| formula | symmetry | theory | remark | result |
|---|---|---|---|---|
| orthorhombic Al4Mn4Si8TaW | No. 65 | r²SCAN | - | magnetic moment 0.00 μB/atom |
| trigonal B7Cl6CoMnMo4N7NiS7Se | No. 143 | r²SCAN+rVV10 | - | V/N 16.0 Å^3/atom |
| tetragonal indium tin telluride (In2SnTe) | No. 122 | r²SCAN | - | B0 36 GPa |
| half-Heusler NbRuSb | F-43m | derived from the RPA on a second structure type (on r²SCAN's orbitals) | - | absolute energy difference with respect to the ZrBeSi-type polymorph in the random-phase approximation 282 meV atom⁻¹ |
| triclinic strontium iridium oxide (Sr3IrO5) | No. 2 | r²SCAN | the magnetic order is undecided | magnetic moment 0.07 μB/atom |
| tetragonal yttrium titanium nitride (YTiN) | No. 129 | r²SCAN | - | magnetic moment 0.00 μB/atom |
| rhombohedral IrMnNiSnV4 | No. 160 | r²SCAN | - | largest atom-resolved magnetic moment 2.68 Bohr magnetons; net magnetization 0.00 T; spin polarization ratio at the Fermi energy (absolute value) 0.00 % |
| tetragonal Co4GeMn2P | No. 141 | r²SCAN | - | formation energy from the elements -0.32 eV per atom |